First-principles data

the Te₄O₉(0001)/cubic carbon(111) interface was studied in r2SCAN+rVV10, where its shortest distance across the interface equals 1.39 angstrom.